Simulation summary

When Cu4GeP8 (I41/a) is calculated with HSE06, the calculated lowest direct bandgap is 2.08 eV and the calculated band-gap energy (incl. SOC) is 1.85 eV.

We ran HSE06 on Ba4AsBr5 (Immm) and found that its calculated lowest direct bandgap is 2.24 eV and its calculated band-gap energy (incl. SOC) is 2.19 eV.

When Tl2Ti3Sn(PO4)6 (R3) is calculated with HSE06, the calculated lowest direct bandgap is 4.18 eV, the calculated band-gap energy (incl. SOC) is 4.17 eV, the density is 4.29 g/cm^3 and the energy relative to competing phases is 0 meV atom⁻¹.

We ran HSE06 on CsUSbO6 (Imma) and found that its calculated lowest direct bandgap is 3.30 eV.

We ran HSE06 on Ag2HgSnTe3S (Cm) and found that its calculated lowest direct bandgap is 0.57 eV.

We ran HSE06 on Bi3SbTe6 (R3m) and found that its calculated lowest direct bandgap is 0.92 eV and its calculated band-gap energy (incl. SOC) is 0.00 eV.

When SrGeSe2 (P21/c) is calculated with HSE06+D3, the calculated lowest direct bandgap is 2.18 eV, the calculated band-gap energy (incl. SOC) is 2.17 eV, the density is 5.10 g/cm^3 and the energy relative to competing phases is 50 meV atom⁻¹.

We ran HSE06 on CuTi2O5 (C2/c) and found that its calculated lowest direct bandgap is 3.54 eV, its density is 4.71 g/cm^3 and its energy relative to competing phases is 56 meV atom⁻¹.